DFT results

crystal  space group  theory  result
AlAu11Ca  C2/m, no. 12  r2SCAN  average Bader volume of Ca 14.1 Å^3; average Bader volume of Au 20.3 Å^3; average Bader volume of Al 6.3 Å^3
BiC2PZr4  P-6m2, no. 187  r2SCAN  average Bader volume of Zr 13.5 Å^3; average Bader volume of C 15.6 Å^3; average Bader volume of Bi 30.8 Å^3; average Bader volume of P 22.3 Å^3
Ca2AgBi  P4/mmm  r2SCAN+rVV10  average Bader volume of Ca 15.2 Å^3; average Bader volume of Ag 34.6 Å^3; average Bader volume of Bi 43.8 Å^3
C28H24N4O14S6  P-1, no. 2  r2SCAN+rVV10  average Bader volume of C 9.7 Å^3; average Bader volume of H 5.0 Å^3; average Bader volume of O 16.1 Å^3; average Bader volume of N 7.3 Å^3; average Bader volume of S 20.3 Å^3
NiPtScZn  F-43m, no. 216  r2SCAN  average Bader volume of Sc 9.5 Å^3; average Bader volume of Ni 14.5 Å^3; average Bader volume of Pt 22.4 Å^3; average Bader volume of Zn 12.4 Å^3
C13H10F2N2O3  P-1  r2SCAN+rVV10  average Bader volume of C 9.1 Å^3; average Bader volume of H 5.0 Å^3; average Bader volume of O 18.1 Å^3; average Bader volume of N 15.2 Å^3; average Bader volume of F 16.2 Å^3
Ag3Br2F6Sn  C2/m, no. 12  r2SCAN  average Bader volume of Ag 19.0 Å^3; average Bader volume of Sn 9.4 Å^3; average Bader volume of Br 29.5 Å^3; average Bader volume of F 14.9 Å^3
F6HgSn  R-3, no. 148  r2SCAN  average Bader volume of Hg 18.2 Å^3; average Bader volume of Sn 9.3 Å^3; average Bader volume of F 15.6 Å^3
C4H11NO6P2  P-1, no. 2  r2SCAN+rVV10  average Bader volume of C 8.8 Å^3; average Bader volume of H 4.2 Å^3; average Bader volume of P 3.4 Å^3; average Bader volume of O 16.9 Å^3; average Bader volume of N 10.5 Å^3
IrSb3Sr3  C2/m, no. 12  r2SCAN+rVV10  average Bader volume of Sr 20.6 Å^3; average Bader volume of Ir 29.1 Å^3; average Bader volume of Sb 40.0 Å^3
La2Mn2C3  C2/m  r2SCAN  average Bader volume of La 21.2 Å^3; average Bader volume of Mn 11.0 Å^3; average Bader volume of C 13.8 Å^3
La5Au4Zn  P4/mmm  r2SCAN  average Bader volume of La 23.3 Å^3; average Bader volume of Au 31.1 Å^3; average Bader volume of Zn 26.7 Å^3
Ag2BiLa5  I4/mcm, no. 140  r2SCAN  average Bader volume of La 29.0 Å^3; average Bader volume of Ag 32.9 Å^3; average Bader volume of Bi 44.9 Å^3
Ca4N4U  C2/m, no. 12  r2SCAN  average Bader volume of Ca 14.2 Å^3; average Bader volume of U 16.6 Å^3; average Bader volume of N 17.6 Å^3
Cr2H6In3KO14  R-3m, no. 166  r2SCAN  average Bader volume of K 18.9 Å^3; average Bader volume of In 11.5 Å^3; average Bader volume of Cr 7.3 Å^3; average Bader volume of O 16.5 Å^3; average Bader volume of H 2.1 Å^3
AgAl2Au5  Immm, no. 71  r2SCAN  average Bader volume of Ag 17.6 Å^3; average Bader volume of Au 20.8 Å^3; average Bader volume of Al 7.9 Å^3
Ag2SnGeSe4  Pmn21  r2SCAN+rVV10  average Bader volume of Ag 22.9 Å^3; average Bader volume of Sn 26.4 Å^3; average Bader volume of Ge 16.0 Å^3; average Bader volume of Se 30.1 Å^3
C26H38N4NiO4  P-1, no. 2  r2SCAN+rVV10  average Bader volume of N 10.2 Å^3; average Bader volume of H 6.6 Å^3; average Bader volume of Ni 9.3 Å^3; average Bader volume of C 9.0 Å^3; average Bader volume of O 13.9 Å^3
ClMoO4Sc  C2/m, no. 12  r2SCAN  average Bader volume of Sc 8.9 Å^3; average Bader volume of Mo 11.5 Å^3; average Bader volume of O 18.1 Å^3; average Bader volume of Cl 32.0 Å^3
Al5CuPtSr  Imm2, no. 44  r2SCAN  average Bader volume of Sr 18.7 Å^3; average Bader volume of Pt 38.6 Å^3; average Bader volume of Cu 27.9 Å^3; average Bader volume of Al 12.4 Å^3
La2Ag3In  Fmmm  r2SCAN  average Bader volume of La 23.8 Å^3; average Bader volume of Ag 25.5 Å^3; average Bader volume of In 27.4 Å^3
MnAu5Bi  P4/mmm  r2SCAN  average Bader volume of Mn 11.0 Å^3; average Bader volume of Au 20.7 Å^3; average Bader volume of Bi 26.8 Å^3
AgAs2NaO6  C2/c, no. 15  r2SCAN  average Bader volume of Na 7.8 Å^3; average Bader volume of Ag 19.6 Å^3; average Bader volume of As 8.2 Å^3; average Bader volume of O 15.5 Å^3
La2Pd2Te  P4/mbm, no. 127  r2SCAN+rVV10  average Bader volume of La 21.8 Å^3; average Bader volume of Pd 23.4 Å^3; average Bader volume of Te 32.7 Å^3